Relaxed structures from a DFT study of these cases:
- an O vacancy with added NH near the interface of amorphous SiO2 on amorphous InGaZnO4
- an O vacancy near the interface of amorphous SiO2 on amorphous InGaZnO4

They can include metastable forms and reference structures, such as a clean host or a free molecule. Learned potentials proposed many of the starting structures, and made any amorphous part.

A periodic cell (Ga20HIn20NO149Si35Zn20, charge +4), relaxed in r2SCAN:
246
Lattice="11 0 0 0 11 0 0 0 26.3236" pbc="T T T"
O 9.822 0.561 0.076
O 6.374 4.465 0.087
O 7.654 10.066 0.083
O 6.873 1.845 0.39
O 1.479 7.582 0.531
O 4.489 2.451 0.629
Zn 0.295 5.926 0.634
Ga 6.259 0.161 0.741
Zn 8.809 2.187 0.666
N 3.024 2.773 0.738
O 2.186 10.677 0.782
O 9.343 6.023 1.024
In 5.399 6.064 1.02
O 6.65 7.668 1.113
O 9.935 9.152 1.223
In 8.611 7.633 1.965
Ga 0.928 8.713 2
In 2.167 1.195 2.198
O 9.002 3.196 2.244
O 0.926 4.786 2.198
Zn 2.777 4.109 2.26
O 6.072 10.756 2.491
O 4.314 5.376 2.623
O 2.752 8.501 2.841
Zn 4.647 9.39 2.755
Ga 10.646 3.597 2.901
O 0.442 1.961 3.121
O 10.892 7.471 3.079
O 5.989 2.843 3.159
O 0.752 10.225 3.162
O 3.558 10.995 3.376
Zn 7.837 2.495 3.574
O 3.108 2.672 3.6
O 8.14 8.56 3.743
Ga 5.562 4.506 3.799
Zn 3.647 7.036 3.818
O 7.007 5.644 3.929
Zn 7.419 10.309 3.888
Zn 0.689 5.925 4.03
In 5.085 1.23 4.087
Ga 2.268 9.907 4.17
O 8.59 0.823 4.261
O 5.144 8.207 4.29
In 10.691 0.629 4.611
O 10.345 4.468 4.552
In 9.954 8.232 4.82
O 2.424 6.037 4.855
Zn 6.838 7.398 4.945
Ga 2.604 2.233 5.309
O 6.191 10.882 5.311
O 1.767 0.591 5.42
In 8.374 4.93 5.431
O 4.787 4.584 5.463
O 7.301 3.117 5.571
O 2.668 9.026 5.704
O 10.59 9.883 5.787
O 8.634 6.944 5.877
O 4.308 1.897 5.995
Zn 5.049 9.309 6.011
O 0.223 6.995 6.053
O 10.159 1.838 6.329
Ga 3.176 5.012 6.283
In 7.966 1.224 6.396
O 1.89 3.579 6.389
Zn 10.885 3.653 6.397
Ga 1.883 7.582 6.541
Ga 5.634 3.495 6.768
O 6.254 7.944 6.962
O 9.47 4.763 7.312
In 2.041 10.512 7.278
O 3.04 6.446 7.401
Ga 10.011 6.626 7.481
O 6.64 4.897 7.644
O 4.257 10.141 7.6
O 8.175 10.522 7.561
Ga 4.56 0.952 7.748
O 6.184 1.825 7.65
Zn 10.051 9.85 7.654
O 4.048 3.953 7.932
Ga 7.543 8.827 7.942
O 1.556 8.646 8.177
O 2.78 1.284 8.255
Zn 5.665 6.584 8.349
O 9.257 8.131 8.281
Zn 10.402 1.674 8.372
O 0.344 0.005 8.509
O 8.543 2.222 8.48
Ga 2.427 3.078 8.461
Ga 7.982 4.024 8.628
O 0.389 6.155 8.734
O 0.579 3.251 8.792
Ga 6.885 1.44 9.427
In 2.287 6.967 9.384
O 4.362 7.61 9.473
Ga 10.772 4.701 9.643
O 5.088 0.681 9.719
O 6.87 9.043 9.659
In 4.788 9.58 9.793
Zn 4.889 4.124 9.865
O 8.943 4.938 9.935
O 6.67 3.264 9.959
Zn 0.913 9.639 9.971
O 3.177 3.058 10.26
O 6.218 6.009 10.425
O 3.415 5.586 10.58
O 2.826 10.108 10.709
O 10.316 10.324 10.847
O 7.72 0.679 10.903
In 3.109 1.121 10.908
In 8.386 9.551 10.975
O 1.345 8.023 11.061
Ga 7.89 5.851 11.213
O 0.501 4.991 11.323
Ga 4.741 6.722 11.313
O 9.777 2.53 11.411
Zn 2.336 4.268 11.509
O 8.895 7.331 11.677
Ga 10.57 0.896 11.822
O 1.259 1.619 11.927
In 7.753 2.663 11.853
O 4.76 8.509 12.003
O 5.704 2.525 12.373
In 0.136 6.921 12.359
Zn 10.566 3.862 12.61
O 7.61 4.652 12.594
In 2.678 8.956 12.706
O 7.581 9.473 12.923
O 3.579 1.073 12.999
O 4.53 5.715 13.053
O 9.871 0.052 13.377
O 2.404 4.172 13.437
O 2.165 6.882 13.354
Si 5.064 1.501 13.501
Ga 5.721 9.171 13.525
O 5.915 0.124 13.628
O 10.238 5.509 13.646
Zn 8.492 7.867 13.612
O 10.379 8.405 13.677
O 1.327 10.203 13.692
Zn 7.885 0.19 13.849
In 5.922 4.249 13.856
Si 3.073 5.626 13.878
In 1.887 2.033 13.954
O 8.178 2.095 14.015
O 10.816 2.684 14.1
Si 10.809 9.903 14.126
O 6.579 7.667 14.328
O 4.041 9.213 14.462
O 5.013 2.548 14.718
Si 9.435 2.564 14.969
Si 9.742 5.459 15.193
O 8.616 6.656 15.361
O 9.044 4.04 15.502
O 6.346 5.248 15.53
O 3.385 5.642 15.458
Si 6.957 6.698 15.601
O 10.371 10.057 15.686
O 2.083 2.019 15.937
Si 4.014 9.68 16.044
O 9.724 1.576 16.2
O 10.987 5.676 16.165
O 5.361 10.559 16.21
O 7.881 10.804 16.306
O 2.712 10.526 16.445
Si 9.484 0.032 16.62
O 4.395 3.732 16.998
Si 3.547 5.09 16.984
O 6.59 7.397 16.993
O 4.162 8.434 17.035
Si 2.431 0.991 17.119
Si 6.503 0.176 17.153
O 6.275 1.77 17.299
O 2.056 4.859 17.59
Si 0.567 5.497 17.659
Si 5.198 7.489 17.838
Si 4.948 2.52 17.892
O 4.393 6.098 17.934
O 3.753 1.425 17.963
O 1.21 0.905 18.169
O 0.65 7.002 18.249
O 9.832 10.799 18.163
O 10.563 4.59 18.562
O 6.54 10.508 18.619
Si 10.871 0.701 19.038
O 10.093 2.09 19.321
O 5.369 3.093 19.349
O 5.701 8.088 19.26
O 2.668 8.218 19.527
Si 1.289 7.378 19.671
Si 10.353 3.593 19.822
Si 5.915 9.614 19.809
O 4.418 10.07 20.254
O 1.633 5.997 20.425
O 0.221 10.965 20.42
O 0.27 8.304 20.523
O 3.162 3.777 20.58
Si 4.765 3.84 20.633
O 0.67 3.56 20.739
O 5.135 5.418 20.722
O 9.16 4.074 20.843
Si 3.391 8.945 20.791
Si 1.86 4.557 21.091
O 6.814 9.724 21.142
Si 0.646 9.684 21.295
O 2.23 9.675 21.649
O 4.141 7.793 21.669
Si 5.042 6.484 21.929
O 5.27 3.107 21.979
O 6.575 6.877 22.234
Si 8.939 3.863 22.426
O 7.78 2.793 22.729
O 1.926 4.847 22.686
O 10.859 9.727 22.695
Si 6.783 10.277 22.674
O 6.11 0.746 22.773
O 8.952 7.866 22.883
Si 6.249 2.329 22.969
O 8.349 10.451 23.104
O 10.315 3.437 23.192
O 8.476 5.262 23.201
O 4.419 5.724 23.25
Si 7.82 6.775 23.206
Si 9.471 9.329 23.358
O 6.051 9.263 23.683
Si 2.985 5.232 23.818
O 5.802 2.724 24.497
O 3.173 3.839 24.674
O 2.393 6.448 24.728
Si 10.648 3.645 24.762
O 7.385 6.864 24.802
O 2.984 1.033 24.992
O 9.757 9.273 24.963
O 2.776 9.195 25.09
O 10.845 5.172 25.224
O 0.851 2.638 25.294
Si 2.492 2.551 25.393
O 9.201 3.288 25.496
In 6.104 8.535 25.537
In 8.456 5.26 25.681
Si 2.694 7.686 25.722
Si 3.177 10.611 25.825
H 10.637 0.793 25.927
Si 5.822 2.95 26.076
O 4.796 10.384 26.229
O 4.247 7.421 26.253
Si 9.291 9.975 26.315

A periodic cell (Ga20HIn20NO149Si35Zn20, charge +4), relaxed in r2SCAN:
246
Lattice="11 0 0 0 11 0 0 0 26.3236" pbc="T T T"
O 4.614 10.604 0.036
O 6.424 4.449 0.054
O 7.637 9.988 0.097
Si 9.332 9.961 0.056
H 1.006 0.063 0.18
O 9.964 0.412 0.233
O 6.869 1.808 0.397
N 3.144 2.527 0.543
O 1.477 7.579 0.545
O 1.931 10.969 0.515
Zn 9.005 1.97 0.622
Zn 0.335 5.874 0.574
Ga 6.275 0.11 0.729
O 4.474 2.739 0.661
In 5.351 6.017 0.975
O 9.405 5.924 1.088
O 6.714 7.525 1.075
O 9.919 8.982 1.239
In 8.61 7.5 2.047
O 8.968 3.144 2.141
O 0.907 4.726 2.11
Ga 0.78 8.619 2.058
In 2.139 1.367 2.236
O 6.052 10.71 2.477
O 4.371 5.402 2.638
Zn 4.605 9.39 2.748
Ga 10.569 3.638 2.832
O 2.691 8.516 2.826
Zn 2.628 4.471 2.945
O 0.4 2.008 3.128
O 5.975 2.832 3.136
O 0.707 10.236 3.093
O 3.495 0.05 3.241
O 10.811 7.429 3.181
Zn 7.834 2.459 3.501
O 3.087 2.723 3.622
Ga 5.611 4.509 3.791
O 8.093 8.528 3.771
O 7.048 5.656 3.935
Zn 3.579 7.092 3.876
Zn 7.388 10.288 3.895
In 5.08 1.211 4.064
Ga 2.221 9.953 4.121
O 8.564 0.801 4.25
Zn 0.529 5.943 4.238
O 5.097 8.204 4.282
O 10.273 4.439 4.528
In 10.662 0.639 4.592
O 2.434 5.722 4.572
In 9.881 8.287 4.892
Zn 6.801 7.385 4.97
O 6.123 10.849 5.281
O 1.776 0.591 5.354
Ga 2.61 2.229 5.351
O 4.805 4.606 5.447
O 7.273 3.102 5.536
In 8.337 4.914 5.487
O 2.636 9.03 5.644
O 10.678 9.888 5.804
O 8.65 6.929 5.922
O 4.33 1.912 5.958
O 0.254 6.984 6.032
Zn 5.016 9.301 6.018
O 10.159 1.823 6.313
Ga 3.172 5.009 6.254
In 7.985 1.258 6.402
O 1.871 3.593 6.366
Zn 10.873 3.62 6.404
Ga 1.813 7.716 6.636
Ga 5.626 3.494 6.755
O 6.253 7.933 6.943
O 9.495 4.751 7.313
O 2.992 6.488 7.274
In 2.003 10.56 7.261
O 8.195 10.476 7.421
Ga 10.009 6.612 7.49
O 6.174 1.824 7.643
O 6.675 4.89 7.604
O 4.211 10.139 7.588
Ga 4.557 0.941 7.738
Zn 10.062 9.884 7.688
O 4.028 3.996 7.905
Ga 7.553 8.823 7.915
O 2.777 1.334 8.136
O 1.564 8.688 8.213
O 9.276 8.139 8.266
Zn 10.396 1.687 8.417
Zn 5.723 6.584 8.377
O 0.356 0.034 8.511
O 8.528 2.214 8.465
Ga 2.425 3.095 8.472
Ga 7.977 4.012 8.649
O 0.414 6.163 8.718
O 0.581 3.268 8.783
Ga 6.842 1.46 9.441
In 2.308 6.962 9.392
O 4.361 7.606 9.436
Ga 10.788 4.715 9.649
O 6.874 9.083 9.618
O 5.052 0.69 9.698
In 4.779 9.578 9.793
O 6.652 3.289 9.947
Zn 4.872 4.119 9.878
O 8.956 4.953 9.917
Zn 0.929 9.674 10.034
O 3.173 3.037 10.25
O 6.257 6.056 10.402
O 3.455 5.563 10.566
O 2.847 10.122 10.732
O 7.689 0.686 10.88
O 10.306 10.351 10.856
In 3.128 1.128 10.986
In 8.378 9.586 10.974
O 1.385 8.007 11.065
Ga 7.916 5.857 11.218
O 0.527 4.996 11.317
Ga 4.766 6.714 11.316
O 9.775 2.529 11.408
Zn 2.351 4.261 11.521
O 8.918 7.337 11.666
Ga 10.577 0.906 11.852
In 7.757 2.637 11.873
O 1.271 1.63 11.96
O 4.785 8.506 11.985
O 5.704 2.51 12.363
In 0.158 6.923 12.363
Zn 10.57 3.861 12.605
O 7.611 4.644 12.576
In 2.702 8.938 12.723
O 7.6 9.485 12.919
O 4.558 5.714 13.047
O 3.592 1.087 13.057
O 9.898 0.063 13.413
O 2.439 4.169 13.445
O 2.192 6.874 13.366
Si 5.093 1.511 13.529
Ga 5.754 9.174 13.517
O 10.241 5.514 13.638
Zn 8.515 7.872 13.599
O 5.935 0.127 13.65
O 10.401 8.406 13.679
O 1.354 10.188 13.697
Zn 7.905 0.184 13.905
In 5.951 4.245 13.874
Si 3.105 5.623 13.884
In 1.894 2.047 14
O 8.198 2.103 14.029
O 10.835 2.696 14.111
Si 10.835 9.901 14.136
O 6.603 7.666 14.32
O 4.079 9.204 14.457
O 5.071 2.55 14.748
Si 9.459 2.568 14.981
Si 9.762 5.468 15.191
O 8.639 6.664 15.37
O 9.077 4.047 15.521
O 6.372 5.257 15.541
O 3.428 5.636 15.462
Si 6.981 6.708 15.6
O 10.407 10.045 15.702
O 2.075 2.026 15.983
Si 4.048 9.669 16.038
O 0.022 5.7 16.145
O 9.749 1.57 16.208
O 5.405 10.526 16.239
O 7.914 10.795 16.328
O 2.754 10.533 16.419
Si 9.521 0.025 16.631
O 4.399 3.721 17.017
Si 3.578 5.092 16.992
O 6.61 7.42 16.987
O 4.162 8.416 17.028
Si 2.466 0.978 17.131
Si 6.536 0.166 17.177
O 6.304 1.76 17.315
O 2.082 4.903 17.599
Si 0.586 5.522 17.643
Si 5.217 7.491 17.828
Si 4.973 2.511 17.897
O 4.435 6.091 17.944
O 3.792 1.404 17.976
O 1.276 0.827 18.209
O 9.87 10.779 18.173
O 0.63 7.021 18.258
O 10.588 4.595 18.534
O 6.574 10.515 18.658
Si 10.917 0.672 19.046
O 10.164 2.08 19.277
O 5.702 8.095 19.256
O 5.395 3.092 19.357
O 2.645 8.255 19.522
Si 1.268 7.412 19.674
Si 10.39 3.583 19.778
Si 5.916 9.612 19.821
O 4.417 10.085 20.252
O 1.629 6.043 20.445
O 0.255 8.325 20.547
O 0.216 10.977 20.465
O 3.188 3.848 20.556
Si 4.791 3.857 20.625
O 0.691 3.591 20.724
O 5.219 5.42 20.747
O 9.162 4.008 20.778
Si 3.385 8.962 20.783
Si 1.873 4.596 21.076
O 6.78 9.667 21.186
Si 0.639 9.694 21.335
O 4.157 7.802 21.639
O 2.232 9.669 21.677
Si 5.084 6.517 21.92
O 5.238 3.096 21.984
O 6.6 6.937 22.273
Si 8.942 3.805 22.357
O 6.094 0.717 22.743
O 7.768 2.753 22.684
O 1.951 4.859 22.683
O 10.861 9.737 22.746
Si 6.756 10.24 22.708
Si 6.242 2.296 22.929
O 9.011 7.832 22.871
O 10.307 3.375 23.138
O 8.497 5.212 23.09
O 4.444 5.778 23.248
Si 7.896 6.72 23.163
O 8.317 10.382 23.152
Si 9.48 9.296 23.407
Si 3.009 5.289 23.796
O 5.962 9.317 23.778
O 5.793 2.665 24.478
O 2.997 1.037 24.712
Si 10.633 3.59 24.705
O 3.24 3.897 24.663
O 2.406 6.475 24.738
O 7.49 6.769 24.773
O 9.708 9.188 25.012
O 2.73 9.224 25.112
Si 2.528 2.547 25.181
O 0.92 2.668 25.181
O 10.8 5.132 25.173
O 9.22 3.208 25.48
In 6.318 8.414 25.515
In 8.514 5.187 25.741
Si 3.157 10.692 25.655
Si 2.702 7.704 25.75
Si 5.918 2.938 26.032
O 4.263 7.473 26.264

A periodic cell (Ga20HIn20NO149Si35Zn20), relaxed in r2SCAN:
246
Lattice="11 0 0 0 11 0 0 0 26.3236" pbc="T T T"
Si 9.357 10.069 0.138
O 4.734 10.258 0.092
O 7.688 10.049 0.171
O 6.743 1.848 0.352
O 1.593 7.391 0.528
O 9.918 0.537 0.595
Zn 8.78 2.136 0.607
O 4.629 3.641 0.562
Zn 0.423 5.756 0.608
N 1.87 2.487 0.668
H 1.164 3.222 0.745
O 2 10.293 0.742
Ga 6.262 0.133 0.76
O 9.518 6.01 0.941
In 5.439 5.773 0.972
O 6.684 7.469 1.139
O 10.018 8.99 1.152
In 0.871 0.807 1.629
Zn 3.131 3.443 1.929
In 8.66 7.537 1.936
Ga 1.006 8.608 1.948
O 9.018 3.186 2.18
O 0.947 4.702 2.199
O 6.13 10.785 2.516
O 4.357 5.434 2.679
Zn 4.659 9.436 2.814
Ga 10.62 3.62 2.938
O 2.723 8.496 2.851
O 6.044 2.854 3.147
O 10.948 7.424 3.075
O 0.662 10.212 3.097
O 0.403 1.991 3.294
O 3.598 10.984 3.351
Zn 7.866 2.483 3.545
O 3.386 2.828 3.682
Zn 3.681 7.005 3.724
O 8.189 8.54 3.688
Ga 5.513 4.489 3.82
O 7.02 5.602 3.948
Zn 0.821 5.859 3.906
Zn 7.441 10.288 3.912
In 5.051 1.258 4.055
Ga 2.257 10.021 4.099
O 8.59 0.827 4.272
O 5.157 8.216 4.295
O 10.332 4.513 4.565
In 10.658 0.651 4.746
In 9.989 8.176 4.8
O 2.431 6.152 4.919
Zn 6.844 7.384 4.894
Ga 2.602 2.252 5.204
O 6.195 10.908 5.31
O 1.759 0.618 5.392
O 4.822 4.651 5.52
In 8.358 4.937 5.462
O 7.282 3.12 5.602
O 2.607 9.082 5.65
O 10.592 9.845 5.779
O 8.616 6.966 5.879
O 4.289 1.905 6.009
Zn 5.05 9.329 5.984
O 0.217 7.002 6.104
O 1.889 3.583 6.338
Ga 3.176 5.013 6.281
In 7.921 1.226 6.406
O 10.113 1.888 6.366
Zn 10.887 3.677 6.402
Ga 1.923 7.57 6.47
Ga 5.624 3.492 6.777
O 6.232 7.937 6.954
In 2.019 10.499 7.248
O 9.462 4.779 7.333
O 3.048 6.437 7.418
Ga 10.028 6.632 7.512
O 8.197 10.489 7.499
O 4.255 10.138 7.587
Ga 4.528 0.958 7.719
O 6.162 1.818 7.673
O 6.632 4.899 7.667
Zn 10.066 9.813 7.661
O 4.028 3.933 7.945
Ga 7.536 8.815 7.902
O 2.758 1.265 8.249
O 1.582 8.627 8.16
O 9.237 8.116 8.313
Zn 10.376 1.657 8.391
Zn 5.664 6.592 8.352
O 8.511 2.213 8.505
Ga 2.413 3.05 8.455
O 0.342 10.998 8.465
Ga 7.974 4.018 8.641
O 0.57 3.252 8.771
O 0.382 6.15 8.78
In 2.294 6.971 9.379
Ga 6.844 1.455 9.458
O 4.366 7.621 9.49
O 6.853 9.078 9.611
O 5.05 0.695 9.724
Ga 10.781 4.68 9.671
In 4.773 9.596 9.763
Zn 4.852 4.113 9.867
O 6.636 3.295 9.958
O 8.949 4.904 9.961
Zn 0.94 9.65 9.974
O 3.142 3.045 10.264
O 6.266 6.077 10.433
O 3.462 5.573 10.586
O 2.846 10.112 10.742
O 10.317 10.327 10.838
O 7.686 0.687 10.91
In 8.379 9.598 10.906
In 3.138 1.124 10.955
O 1.386 8.005 11.08
Ga 7.915 5.852 11.23
O 0.537 4.979 11.333
Ga 4.767 6.731 11.317
O 9.771 2.528 11.418
Zn 2.365 4.275 11.535
O 8.953 7.312 11.657
Ga 10.567 0.897 11.804
In 7.745 2.686 11.831
O 1.267 1.595 11.949
O 4.758 8.5 12.039
In 0.137 6.912 12.338
O 5.714 2.515 12.366
Zn 10.583 3.837 12.615
O 7.597 4.664 12.609
In 2.688 8.938 12.718
O 7.567 9.464 12.826
O 3.6 1.107 13.042
O 4.558 5.722 13.08
O 9.919 0.061 13.389
O 2.177 6.875 13.395
Si 5.1 1.533 13.538
O 2.441 4.174 13.467
Ga 5.751 9.196 13.526
Zn 7.901 0.221 13.643
O 10.215 5.505 13.628
Zn 8.506 7.892 13.557
O 5.923 0.13 13.658
O 10.401 8.396 13.683
O 1.363 10.172 13.754
In 5.936 4.22 13.903
Si 3.104 5.63 13.896
In 1.895 2.021 13.969
O 8.21 2.104 14.005
O 10.854 2.686 14.146
Si 10.825 9.894 14.128
O 6.629 7.746 14.399
O 4.071 9.215 14.508
O 5.079 2.525 14.789
Si 9.457 2.547 14.97
Si 9.747 5.455 15.173
O 8.644 6.649 15.409
O 9.084 4.029 15.532
O 6.347 5.292 15.548
O 3.416 5.656 15.486
Si 6.99 6.726 15.622
O 10.351 10.031 15.69
O 2.116 2.026 15.947
O 0.04 5.693 16.1
Si 4.044 9.689 16.074
O 9.701 1.547 16.214
O 5.37 10.587 16.285
O 2.731 10.518 16.498
O 7.887 10.748 16.497
Si 9.49 0.004 16.646
Si 3.586 5.12 17.009
O 6.642 7.408 17.045
Si 2.467 1.011 17.116
O 4.388 3.742 17.062
O 4.203 8.455 17.095
Si 6.501 0.18 17.25
O 6.312 1.782 17.392
O 2.084 4.956 17.624
Si 0.571 5.52 17.601
Si 4.958 2.524 17.923
Si 5.249 7.5 17.87
O 3.784 1.413 17.995
O 4.446 6.109 17.973
O 1.261 0.967 18.193
O 9.935 10.758 18.173
O 0.549 7.008 18.253
O 10.575 4.556 18.45
O 6.443 10.542 18.744
Si 10.919 0.727 19.023
O 10.056 2.077 19.266
O 5.719 8.074 19.324
O 5.344 3.084 19.406
O 2.585 8.102 19.59
Si 10.323 3.592 19.72
Si 1.126 7.399 19.693
Si 5.851 9.597 19.903
O 4.325 9.955 20.341
O 0.299 0.066 20.442
O 3.114 4.074 20.388
O 0.14 8.431 20.453
O 0.639 3.534 20.65
Si 4.687 3.857 20.642
O 9.084 4.142 20.64
O 1.288 6.055 20.568
O 5.302 5.346 20.865
Si 3.315 8.81 20.858
Si 1.755 4.599 21.056
Si 0.6 9.744 21.298
O 6.707 9.743 21.264
O 4.033 7.634 21.735
O 2.162 9.562 21.705
O 4.89 2.996 22.002
Si 5.019 6.395 22.062
Si 8.768 3.985 22.216
O 6.468 6.984 22.437
O 7.47 3.07 22.468
O 1.912 4.707 22.656
O 10.81 9.846 22.681
O 6.046 0.827 22.826
Si 6.736 10.363 22.777
O 10.086 3.406 22.943
O 8.896 8.065 22.908
Si 6.061 2.426 22.952
O 8.527 5.422 22.992
O 8.315 10.632 23.088
Si 7.845 6.893 23.235
O 4.378 5.533 23.309
Si 9.434 9.524 23.409
Si 2.93 5.006 23.857
O 6.099 9.385 23.877
O 5.758 2.861 24.488
Si 10.533 3.362 24.497
O 0.72 2.26 24.605
O 2.978 3.603 24.697
O 2.37 6.257 24.734
O 7.573 6.892 24.842
O 9.767 9.569 24.986
O 2.97 0.849 25.148
O 2.882 8.994 25.067
O 10.887 4.816 25.169
Si 2.198 2.296 25.299
O 9.125 3.052 25.29
In 8.692 5.2 25.606
Si 2.786 7.485 25.71
In 6.186 8.427 25.654
Si 3.138 10.388 25.908
Si 5.934 3.16 26.064
O 4.346 7.198 26.162
O 6.852 4.507 26.294

A periodic cell (Ga20HIn20NO149Si35Zn20, charge +1, net moment 1 μB), relaxed in r2SCAN:
246
Lattice="11 0 0 0 11 0 0 0 26.3236" pbc="T T T"
O 4.399 2.617 0.103
O 6.492 4.388 0.054
Si 9.368 10.026 0.122
O 7.682 9.909 0.209
O 6.897 1.782 0.353
O 9.877 0.474 0.479
O 1.49 7.55 0.511
Zn 8.935 2.057 0.599
Zn 0.273 5.94 0.636
Ga 6.325 0.1 0.743
N 2.001 2.662 0.8
In 5.309 5.896 0.861
O 2.349 10.566 0.894
H 1.471 3.509 1.015
O 9.336 5.982 1.044
O 6.545 7.524 1.116
O 9.989 8.967 1.218
In 8.498 7.598 1.899
Ga 0.845 8.684 1.982
In 1.867 1.066 2.243
O 8.942 3.189 2.176
O 0.831 4.777 2.242
O 5.965 10.759 2.494
O 4.326 5.378 2.599
Zn 4.492 9.419 2.724
Ga 10.519 3.613 2.944
O 2.632 8.468 2.892
Zn 2.619 4.366 2.986
O 5.922 2.829 3.114
O 10.869 7.475 3.146
O 0.687 10.276 3.134
O 0.372 2.049 3.389
O 3.443 10.976 3.449
Zn 7.773 2.436 3.465
O 3.037 2.596 3.579
O 8.05 8.536 3.703
Ga 5.559 4.504 3.767
Zn 3.585 7.033 3.833
Zn 7.303 10.282 3.885
O 6.981 5.647 3.955
In 4.992 1.229 4.055
Zn 0.527 5.951 4.148
O 8.488 0.794 4.247
Ga 2.155 9.879 4.214
O 5.051 8.218 4.287
O 10.212 4.485 4.592
O 2.415 5.682 4.574
In 10.569 0.61 4.677
In 9.839 8.228 4.807
Zn 6.754 7.398 4.925
Ga 2.501 2.164 5.297
O 6.095 10.885 5.311
O 4.741 4.572 5.429
O 1.67 0.535 5.462
O 7.195 3.099 5.544
In 8.263 4.915 5.49
O 2.579 8.977 5.725
O 10.558 9.825 5.794
O 8.581 6.943 5.897
O 4.222 1.887 5.976
O 0.191 6.95 6.025
Zn 4.975 9.31 6.006
Ga 3.106 4.962 6.246
In 7.87 1.229 6.386
O 10.043 1.819 6.352
O 1.805 3.538 6.361
Zn 10.796 3.607 6.399
Ga 5.567 3.488 6.745
Ga 1.737 7.658 6.67
O 6.198 7.935 6.947
O 9.411 4.755 7.325
O 2.912 6.422 7.303
In 1.965 10.521 7.325
Ga 9.946 6.605 7.473
O 8.131 10.486 7.474
O 6.099 1.829 7.642
O 6.603 4.899 7.602
O 4.177 10.131 7.598
Ga 4.485 0.943 7.729
Zn 9.999 9.855 7.676
O 3.963 3.961 7.896
Ga 7.496 8.817 7.918
O 2.717 1.292 8.227
O 1.503 8.647 8.246
O 9.21 8.117 8.272
Zn 10.305 1.658 8.419
Ga 2.349 3.067 8.447
Zn 5.682 6.586 8.383
O 0.28 0.005 8.511
O 8.446 2.22 8.476
Ga 7.915 4.02 8.644
O 0.353 6.152 8.716
O 0.506 3.251 8.769
Ga 6.784 1.472 9.437
In 2.263 6.932 9.412
O 4.312 7.601 9.436
Ga 10.735 4.701 9.647
O 6.822 9.068 9.627
O 5 0.689 9.699
In 4.736 9.576 9.793
O 6.58 3.31 9.931
Zn 4.797 4.09 9.87
O 8.908 4.933 9.927
Zn 0.869 9.656 10.053
O 3.094 3.042 10.237
O 6.254 6.101 10.406
O 3.442 5.55 10.577
O 2.803 10.113 10.733
O 7.63 0.693 10.86
O 10.264 10.348 10.889
In 3.082 1.126 10.963
In 8.317 9.643 10.963
O 1.358 7.992 11.075
Ga 7.894 5.851 11.235
O 0.501 4.998 11.303
Ga 4.752 6.712 11.317
O 9.727 2.526 11.413
Zn 2.311 4.253 11.53
O 8.927 7.312 11.67
Ga 10.535 0.916 11.865
In 7.708 2.627 11.86
O 1.234 1.629 11.96
O 4.753 8.506 11.985
O 5.663 2.508 12.324
In 0.116 6.921 12.358
Zn 10.536 3.855 12.595
O 7.577 4.634 12.58
In 2.678 8.939 12.72
O 7.578 9.492 12.899
O 3.558 1.096 13.032
O 4.548 5.715 13.043
O 9.892 0.073 13.443
O 2.175 6.876 13.366
Si 5.064 1.524 13.504
O 2.426 4.174 13.453
Ga 5.744 9.189 13.503
O 5.899 0.134 13.624
O 10.231 5.51 13.645
Zn 8.502 7.887 13.57
O 10.399 8.409 13.698
O 1.353 10.192 13.712
Zn 7.873 0.19 13.909
In 5.918 4.205 13.889
Si 3.097 5.63 13.872
In 1.877 2.034 14.002
O 8.186 2.115 14.034
O 10.83 2.703 14.118
Si 10.831 9.906 14.141
O 6.577 7.684 14.323
O 4.057 9.212 14.457
O 5.04 2.516 14.751
Si 9.452 2.577 14.976
Si 9.75 5.478 15.192
O 8.626 6.667 15.369
O 9.083 4.053 15.539
O 6.362 5.257 15.527
O 3.427 5.662 15.45
Si 6.966 6.708 15.574
O 10.429 10.055 15.719
O 2.036 2.015 15.987
Si 4.041 9.676 16.033
O 0.013 5.732 16.147
O 9.738 1.585 16.215
O 5.407 10.521 16.225
O 7.924 10.79 16.312
O 2.757 10.539 16.456
Si 9.528 0.039 16.627
O 4.405 3.729 16.981
Si 3.594 5.098 16.967
O 6.613 7.415 16.974
O 4.165 8.422 17.023
Si 2.459 0.999 17.14
Si 6.541 0.167 17.15
O 6.314 1.759 17.286
O 2.098 4.889 17.568
Si 0.607 5.509 17.625
Si 5.225 7.492 17.813
Si 4.988 2.526 17.859
O 4.439 6.094 17.931
O 3.798 1.431 17.973
O 1.28 0.853 18.244
O 9.868 10.804 18.174
O 0.677 6.986 18.287
O 10.629 4.555 18.499
O 6.591 10.514 18.628
Si 10.913 0.681 19.068
O 5.726 8.091 19.236
O 10.143 2.081 19.338
O 5.46 3.139 19.291
O 2.707 8.198 19.537
Si 1.33 7.358 19.702
Si 10.444 3.594 19.785
Si 5.953 9.606 19.799
O 4.456 10.075 20.234
O 3.263 3.81 20.512
O 1.678 5.994 20.486
O 0.313 8.288 20.55
O 0.202 10.937 20.465
Si 4.865 3.868 20.589
O 0.783 3.529 20.669
O 5.232 5.445 20.734
O 9.29 4.175 20.786
Si 3.436 8.949 20.783
Si 1.952 4.528 21.086
O 6.85 9.667 21.132
Si 0.677 9.668 21.332
O 2.274 9.683 21.634
O 4.212 7.816 21.658
O 5.372 3.094 21.907
Si 5.109 6.506 21.947
O 6.634 6.907 22.279
Si 9.038 3.891 22.358
O 7.927 2.739 22.497
O 6.203 0.73 22.682
O 2.051 4.724 22.686
Si 6.864 10.251 22.658
Si 6.409 2.312 22.844
O 10.937 9.668 22.752
O 9.017 7.853 22.987
O 8.436 10.441 23.035
O 10.406 3.504 23.12
O 8.489 5.231 23.167
O 4.453 5.764 23.25
Si 7.875 6.756 23.261
Si 9.535 9.335 23.435
O 6.156 9.276 23.716
Si 3.011 5.288 23.839
O 6.104 2.769 24.365
O 2.322 6.586 24.546
Si 10.81 3.595 24.698
O 7.436 6.789 24.847
O 3.246 4.088 24.903
O 1.13 2.699 24.971
O 9.766 9.37 25.027
O 3.046 1.012 25.086
O 2.791 9.217 25.089
O 10.882 5.133 25.24
O 9.357 3.186 25.436
Si 2.815 2.607 25.559
In 6.146 8.485 25.562
In 8.531 5.121 25.696
Si 2.667 7.698 25.665
Si 5.904 2.889 25.949
Si 3.236 10.596 25.87
O 4.212 7.337 26.162
O 4.869 10.302 26.226
